ThIrSi (I41md): theory against experiment

Band gap: calculated: r2SCAN meta-GGA 0.00 eV; r2SCAN+rVV10 0.00 eV; GGA-PBE 0.00 eV | lab: 0 eV (tetragonal, a metal, no gap)